{"compound": "In3KTe5", "space_group": "P213, No. 198", "method": "r2SCAN+rVV10", "shear modulus [GPa]": 13, "Young's modulus [GPa]": 33}
{"compound": "Hf4Ca3SrO12", "space_group": "R3, No. 146", "method": "r2SCAN", "shear modulus [GPa]": 87, "Young's modulus [GPa]": 222}
{"compound": "Ga7Pd16Hf6", "space_group": "Fm-3m, No. 225", "method": "r2SCAN", "shear modulus [GPa]": 57, "Young's modulus [GPa]": 154}
{"compound": "Hf15PdO32", "space_group": "C2, No. 5", "method": "r2SCAN", "shear modulus [GPa]": 81, "Young's modulus [GPa]": 212}
{"compound": "Ir2CaSi2", "space_group": "Pnma, No. 62", "method": "r2SCAN", "shear modulus [GPa]": 35, "Young's modulus [GPa]": 97}
{"compound": "InBa3As3", "space_group": "Pnma, No. 62", "method": "r2SCAN", "shear modulus [GPa]": 19, "Young's modulus [GPa]": 48}
{"compound": "CoFeSb", "space_group": "F-43m, No. 216", "method": "r2SCAN", "shear modulus [GPa]": 60, "Young's modulus [GPa]": 159}
{"compound": "YTm2SiO5N", "space_group": "Cmc21, No. 36", "method": "r2SCAN", "shear modulus [GPa]": 81, "Young's modulus [GPa]": 208}
{"compound": "Mn12BP23", "space_group": "P1, No. 1", "method": "r2SCAN", "shear modulus [GPa]": 107, "Young's modulus [GPa]": 247}
{"compound": "OsW7C8", "space_group": "P-6m2, No. 187", "method": "r2SCAN", "shear modulus [GPa]": 301, "Young's modulus [GPa]": 725}
{"compound": "Sc5GeS5", "space_group": "C2/m, No. 12", "method": "r2SCAN", "shear modulus [GPa]": 58, "Young's modulus [GPa]": 142}
{"compound": "ZnTeO3", "space_group": "Pnma, No. 62", "method": "r2SCAN+rVV10", "shear modulus [GPa]": 51, "Young's modulus [GPa]": 130}
{"compound": "Pt6Cu5AgO12", "space_group": "P2/m, No. 10", "method": "r2SCAN", "shear modulus [GPa]": 43, "Young's modulus [GPa]": 119}
{"compound": "Ta2KRbO6", "space_group": "Fm-3m, No. 225", "method": "r2SCAN", "shear modulus [GPa]": 137, "Young's modulus [GPa]": 337}
{"compound": "Ir3Os12La4As49", "space_group": "R-3, No. 148", "method": "r2SCAN", "shear modulus [GPa]": 90, "Young's modulus [GPa]": 222}
{"compound": "ZrP2", "space_group": "P4/nmm, No. 129", "method": "r2SCAN", "shear modulus [GPa]": 44, "Young's modulus [GPa]": 120}